DFT results

Compound	System	Theory	Remark	Bader charge of Ni (ground state) [e]	Bader charge of Ni (with the core hole, counting its charge) [e]	Local spin moment of Ni (ground state) [μB]	Local spin moment of Ni (with the core hole) [μB]
adsorbate-free Ni(111)	surface Ni atom (bonded to 9 Ni, and to O and C of the adsorbate; 0.1 Å above the adsorbate-free surface's top heavy atom) beside the adsorbed product of the step CoCp(CO)2 → Co(C5H5)(CO)* + CO*, coverage 1.20 × 10¹⁴ cm⁻²	r2SCAN on r2SCAN+rVV10 geometries	the product may have lower forms	0.20	0.31	0.73	-0.04